DFT results

Ga<sub>7</sub>RhO<sub>11</sub>F<sub>2</sub> [C2/m]; DFT-HSE06; computed band gap 3.18 eV
Mg<sub>5</sub>TeSe<sub>3</sub>S [R3m]; HSE06+D3; computed band gap 1.47 eV
BiGeTeSeI [R3m]; r²SCAN+D4; computed band gap 1.26 eV
RbBa<sub>2</sub>Sr<sub>2</sub>Ca<sub>2</sub>H<sub>5</sub>S<sub>4</sub> [Ccce]; DD-RSH-CAM with spin-orbit coupling; computed band gap 4.20 eV
Mg<sub>8</sub>TcSn<sub>7</sub>Sb<sub>16</sub> [P-4]; DFT-HSE06; computed band gap 0.77 eV
MgScInSe<sub>4</sub> [Imma]; DFT-HSE06; computed band gap 1.65 eV
CsKSr<sub>2</sub>Mg<sub>8</sub>Al<sub>6</sub>Si<sub>2</sub>N<sub>16</sub> [P2/m]; DFT-HSE06; computed band gap 3.74 eV
Ag<sub>4</sub>TeO<sub>5</sub> [C2/c]; an optimally tuned hybrid with spin-orbit coupling; computed band gap 1.91 eV
Ta<sub>2</sub>V<sub>4</sub>O<sub>9</sub> [P-3c1]; DFT-r2SCAN; computed band gap 1.12 eV
MgZn<sub>2</sub>In<sub>4</sub>Al<sub>3</sub>SnSbN<sub>12</sub> [P1]; r²SCAN+rVV10; computed band gap 1.02 eV
Ca<sub>5</sub>Ti<sub>2</sub>N<sub>6</sub> [C2/m]; DFT-HSE06; computed band gap 2.96 eV
HfZnAsN [R-3m]; DFT-HSE06; computed band gap 0.16 eV
Ga<sub>3</sub>AlN<sub>4</sub> [Pmn2<sub>1</sub>]; DFT-r2SCAN; computed band gap 2.96 eV; vs observed: Al0.25Ga0.75N (alloy): optical gap = 4.2 eV (film, nanostructure, 10 K, approximate absorption edge, waveguide layer in GaN quantum dot heterostructure, photoluminescence excitation)
Y<sub>3</sub>Pt<sub>5</sub>Se [Pmmn]; DFT-r2SCAN; computed band gap 0.00 eV
RbKHg<sub>2</sub>F<sub>6</sub> [Pmc2<sub>1</sub>]; DD-r²SCANH with spin-orbit coupling; computed band gap 4.90 eV
FeHfTe [F-43m]; DFT-HSE06; computed band gap 1.80 eV
CaB2O4 [Pbcn]; DFT-r2SCAN; computed band gap 5.97 eV
YCuOBr<sub>2</sub> [P4/nmm]; DFT-r2SCAN; computed band gap 2.05 eV
SeO<sub>2</sub> [P4<sub>2</sub>/mbc]; DFT-HSE06; computed band gap 5.07 eV
ThMo<sub>6</sub>Se<sub>6</sub>S<sub>2</sub> [R-3]; DFT-HSE06; computed band gap 1.31 eV
InAlS<sub>2</sub> [P6<sub>3</sub>mc]; evGW0; computed band gap 2.67 eV
Ba2PtAu2 [Cmcm]; DFT-r2SCAN; computed band gap 0.00 eV
CaPbS2 [I41/amd]; DFT-HSE06; computed band gap 1.99 eV
RbPb12MoS14 [R-3]; r²SCAN+rVV10; computed band gap 0.74 eV
Ru3GaGe2 [P-3m1]; DFT-r2SCAN; computed band gap 0.00 eV
Co<sub>2</sub>GaGe [Pmn2<sub>1</sub>]; DFT-r2SCAN; computed band gap 0.00 eV
TlBaF5 [R-3]; DFT-r2SCAN; computed band gap 2.98 eV
CsMg<sub>4</sub>B<sub>3</sub>N<sub>6</sub> [Immm]; DFT-HSE06; computed band gap 2.27 eV
trigonal TiCoRu₂Al₂ [P3̄m1]; DFT-r2SCAN; computed band gap 0.00 eV
Mg2NCl [R-3m]; DFT-HSE06; computed band gap 3.65 eV
InHF<sub>2</sub> [Pnma]; DFT-HSE06; computed band gap 3.16 eV
Mg<sub>3</sub>ZnO<sub>4</sub> [I4/mmm]; DD-r²SCANH with spin-orbit coupling; computed band gap 6.06 eV